Computed values

[hybrid DFT (HSE06)] (100)-oriented ZnCo₂Hf₂ surface (Immm, orthorhombic), 8.0-Å-thick slab (remark: doubtful: it includes the strain energy of another functional's geometry): surface energy per unit area = 2.04 J/m²
[r2SCAN+SOC] ZrTiPt2Si2 (Pmc21), (010) surface, 14.9 Å film (remark: doubtful: it includes the strain energy of another functional's geometry): surface energy per unit area = 2.36 J/m²
[MACE-MPA-0 (machine-learned potential)] (100)-oriented Os₂PuSi₂ surface (I4/mmm, tetragonal), 8.2-Å-thick slab: surface energy per unit area = 2.14 J/m²
[PET-OMat-S (machine-learned potential)] (10-10)-oriented Au₃Co₂Ti₃ surface (P-62m, hexagonal), 5.9-Å-thick slab: surface energy per unit area = 2.08 J/m²
[DFT (PBEsol)] YGeS (P4/nmm), (100) surface, 11.2 Å film: surface energy per unit area = 1.24 J/m²
[PET-OMat-S (machine-learned potential)] Hf2Co2In (P4/mbm), (100) surface, 3.5 Å film: surface energy per unit area = 1.62 J/m²
[PET-OMat-S+D3(BJ) (machine-learned potential)] (010)-oriented Al₂FeLiO₆ surface (C2/m, monoclinic), 12.6-Å-thick slab (remark: not the ground state): surface energy per unit area = 1.66 J/m²
[PET-OMat-S (machine-learned potential)] (111)-oriented Al₂Y₆C surface (Fm-3m, cubic), 22.1-Å-thick slab: surface energy per unit area = 0.85 J/m²
[DFT (r2SCAN)] (11-20)-oriented Pd₂Co₅Fe surface (P3m1, trigonal), 6.4-Å-thick slab: surface energy per unit area = 1.90 J/m²
[hybrid DFT (HSE06)] Mn2Zr2CGe2 (I4/mmm), (100) surface, 7.6 Å film (remark: doubtful: it includes the strain energy of another functional's geometry): surface energy per unit area = 1.73 J/m²
[DFT (r2SCAN)] (001)-oriented WV surface (Imma, orthorhombic), 8.7-Å-thick slab: surface energy per unit area = 3.12 J/m²
[DFT-LDA] (010)-oriented W₃Ti surface (Immm, orthorhombic), 4.4-Å-thick slab (remark: doubtful: it includes the strain energy of another functional's geometry): surface energy per unit area = 3.19 J/m²